At the HSE06 level, HfO2 in the polar orthorhombic Pca2_1 structure with Se substituted on 6.25% of the anion sites (zero stress, Hf32O60Se4 supercell, single domain, axis 1 ∥ long axis, axis 3 ∥ P (fluorite reference)) (remark: not checked against measurements) shows a second-order elastic constant C44 of 73 GPa, a second-order elastic constant C55 of 82 GPa and a second-order elastic constant C66 of 103 GPa. According to r²SCAN, Hf0.5Zr0.5O2 (polar orthorhombic Pca2₁) doped with Tm on 12.5% of the cation sublattice and charge-balanced by vacancies on 3.12% of O sites (no applied stress, random alloy modelled by one Hf14Zr14Tm4O62 SQS, single-domain, axis convention: 1 the longest axis, 3 parallel to P on the fluorite-referenced branch) (remark: not checked against measurements) has a second-order elastic constant C44 of 74 GPa, a second-order elastic constant C55 of 59 GPa and a second-order elastic constant C66 of 98 GPa. At the PBEsol level, polar orthorhombic (Pca21) ZrO2 with Mg on 6.25% of the cation sites and W on 6.25% of the cation sites (stress-free, one quasi-random Zr28Mg2W2O64 cell, single domain, axis 1 the long one and 3 along the polarization as counted from fluorite) (remark: not checked against measurements) shows a second-order elastic constant C44 of 76 GPa, a second-order elastic constant C55 of 74 GPa and a second-order elastic constant C66 of 107 GPa. According to LDA, oxygen-deficient ferroelectric o-phase Hf0.5Zr0.5O2 (Pca2_1), uncompensated, O-site vacancy fraction 3.12% ((001) film, -2% biaxial strain, Hf16Zr16O62 SQS cell, single domain, axis 1 = long axis, axis 3 ∥ P (fluorite reference)) (remark: not checked against measurements) has a second-order elastic constant C44 of 93 GPa, a second-order elastic constant C55 of 106 GPa and a second-order elastic constant C66 of 153 GPa. At the HSE06 level, Hf0.5Zr0.5O2 (polar orthorhombic, No. 29) doped with La on 12.5% of cation sites and F on 6.25% of anion sites (no applied stress, random alloy modelled by one Hf14Zr14La4O60F4 SQS, single-domain, axis convention: 1 the longest axis, 3 parallel to P on the fluorite-referenced branch) (remark: not checked against measurements) shows a second-order elastic constant C44 of 81 GPa, a second-order elastic constant C55 of 64 GPa and a second-order elastic constant C66 of 94 GPa. According to r2SCAN+rVV10, ZrO2 (polar orthorhombic, No. 29) doped with Sc on 3.12% of cation sites and H on 1.56% of anion sites (no applied stress, random alloy modelled by one Zr31ScO63H SQS, single-domain, axis convention: 1 the longest axis, 3 parallel to P on the fluorite-referenced branch) (remark: not checked against measurements) has a second-order elastic constant C44 of 86 GPa, a second-order elastic constant C55 of 89 GPa and a second-order elastic constant C66 of 123 GPa. According to r2SCAN+rVV10, polar orthorhombic (Pca21) HfO2 with Al on 12.5% of the cation sites and W on 6.25% of the cation sites (no applied stress, random alloy modelled by one Hf26Al4W2O64 SQS, single-domain, axis convention: 1 the longest axis, 3 parallel to P on the fluorite-referenced branch) (remark: not checked against measurements) has a second-order elastic constant C44 of 79 GPa, a second-order elastic constant C55 of 49 GPa and a second-order elastic constant C66 of 97 GPa. At the LDA level, Hf0.5Zr0.5O2 in the polar orthorhombic Pca2_1 structure with Ca replacing 3.12% of the cations and O vacancies on 1.56% (compensating) and 1.56% (uncompensated) of the O sites (no applied stress, random alloy modelled by one Zr16Hf15CaO62 SQS, single-domain, axis convention: 1 the longest axis, 3 parallel to P on the fluorite-referenced branch) (remark: not checked against measurements) shows a second-order elastic constant C44 of 83 GPa, a second-order elastic constant C55 of 86 GPa and a second-order elastic constant C66 of 121 GPa. According to r²SCAN, Hf0.25Zr0.75O2 (polar orthorhombic Pca2₁) doped with Ga on 6.25% of the cation sublattice and charge-balanced by vacancies on 1.56% of O sites (no applied stress, random alloy modelled by one Zr23Hf7Ga2O63 SQS, single-domain, axis convention: 1 the longest axis, 3 parallel to P on the fluorite-referenced branch) (remark: not checked against measurements) has a second-order elastic constant C44 of 71 GPa, a second-order elastic constant C55 of 57 GPa and a second-order elastic constant C66 of 96 GPa. At the LDA level, polar orthorhombic (Pca21) HfO2 with Ce on 12.5% of the cation sites ((001) film, -2% biaxial strain, Hf28Ce4O64 SQS cell, single domain, axis 1 = long axis, axis 3 ∥ P (fluorite reference)) (remark: not checked against measurements) shows a second-order elastic constant C44 of 92 GPa, a second-order elastic constant C55 of 97 GPa and a second-order elastic constant C66 of 140 GPa. At the HSE06 level, polar orthorhombic (Pca21) Hf0.25Zr0.75O2 with Sr on 6.25% of the cation sites and compensating vacancies on 3.12% of the O sites (stress-free, one quasi-random Zr23Hf7Sr2O62 cell, single domain, axis 1 the long one and 3 along the polarization as counted from fluorite) (remark: not checked against measurements) shows a second-order elastic constant C44 of 84 GPa, a second-order elastic constant C55 of 66 GPa and a second-order elastic constant C66 of 96 GPa. At the r²SCAN level, polar orthorhombic (Pca21) HfO2 with Al on 12.5% of the cation sites and Mo on 6.25% of the cation sites (no applied stress, random alloy modelled by one Hf26Al4Mo2O64 SQS, single-domain, axis convention: 1 the longest axis, 3 parallel to P on the fluorite-referenced branch) (remark: not checked against measurements) shows a second-order elastic constant C44 of 73 GPa, a second-order elastic constant C55 of 32 GPa and a second-order elastic constant C66 of 83 GPa. According to r²SCAN, HfO2 (polar orthorhombic, No. 29) doped with Gd on 12.5% of cation sites and F on 6.25% of anion sites (no applied stress, random alloy modelled by one Hf28Gd4O60F4 SQS, single-domain, axis convention: 1 the longest axis, 3 parallel to P on the fluorite-referenced branch) (remark: not checked against measurements) has a second-order elastic constant C44 of 85 GPa, a second-order elastic constant C55 of 83 GPa and a second-order elastic constant C66 of 117 GPa. At the HSE06 level, polar orthorhombic (Pca21) HfO2 with S on 1.56% of the anion sites (stress-free, Hf32O63S cell, single domain, axis 1 the long one and 3 along the polarization as counted from fluorite) (remark: not checked against measurements) shows a second-order elastic constant C44 of 96 GPa, a second-order elastic constant C55 of 91 GPa and a second-order elastic constant C66 of 132 GPa. According to LDA, polar orthorhombic (Pca21) Hf0.5Zr0.5O2 with Gd on 6.25% of the cation sites, Si on 3.12% of the cation sites and compensating vacancies on 1.56% of the O sites (stress-free, one quasi-random Zr15Hf14Gd2SiO63 cell, single domain, axis 1 the long one and 3 along the polarization as counted from fluorite) (remark: not checked against measurements) has a second-order elastic constant C44 of 72 GPa, a second-order elastic constant C55 of 71 GPa and a second-order elastic constant C66 of 110 GPa. According to r²SCAN, polar orthorhombic (Pca21) ZrO2 with Sn on 6.25% of the cation sites ((001) film at +2% biaxial strain, one quasi-random Zr30Sn2O64 cell, single domain, axis 1 the long one and 3 along the polarization as counted from fluorite) (remark: not checked against measurements) has a second-order elastic constant C44 of 79 GPa, a second-order elastic constant C55 of 46 GPa and a second-order elastic constant C66 of 86 GPa. At the PBEsol level, Hf0.5Zr0.5O2 (polar orthorhombic Pca2₁) doped with Eu on 12.5% of the cation sublattice and charge-balanced by vacancies on 3.12% of O sites (no applied stress, random alloy modelled by one Hf14Zr14Eu4O62 SQS, single-domain, axis convention: 1 the longest axis, 3 parallel to P on the fluorite-referenced branch) (remark: not checked against measurements) shows a second-order elastic constant C44 of 69 GPa, a second-order elastic constant C55 of 56 GPa and a second-order elastic constant C66 of 93 GPa. At the HSE06 level, polar orthorhombic (Pca21) Hf0.5Zr0.5O2 with Ge on 6.25% of the cation sites and Ce on 6.25% of the cation sites (no applied stress, random alloy modelled by one Hf14Zr14Ge2Ce2O64 SQS, single-domain, axis convention: 1 the longest axis, 3 parallel to P on the fluorite-referenced branch) (remark: not checked against measurements) shows a second-order elastic constant C44 of 74 GPa, a second-order elastic constant C55 of 40 GPa and a second-order elastic constant C66 of 88 GPa. At the PBEsol level, lanthanum- and gadolinium-doped Pca2_1 Hf0.5Zr0.5O2 with the two dopants on 6.25% and 6.25% of the cation sites respectively and 3.12% of the O sites vacant for charge compensation (no applied stress, random alloy modelled by one Hf14Zr14La2Gd2O62 SQS, single-domain, axis convention: 1 the longest axis, 3 parallel to P on the fluorite-referenced branch) (remark: not checked against measurements) shows a second-order elastic constant C44 of 70 GPa, a second-order elastic constant C55 of 61 GPa and a second-order elastic constant C66 of 91 GPa. According to r²SCAN, layer-doped Pca21 HfO2 (La cation fraction 12.5%, adjacent cation planes parallel to the ab plane filled in succession, charge compensated by vacancies on 3.12% of the O sublattice) (zero stress, Hf28La4O62 supercell, single domain, axis 1 ∥ long axis, axis 3 ∥ P (fluorite reference)) (remark: not checked against measurements; the polar phase is strongly distorted) has a second-order elastic constant C44 of 74 GPa, a second-order elastic constant C55 of 67 GPa and a second-order elastic constant C66 of 89 GPa.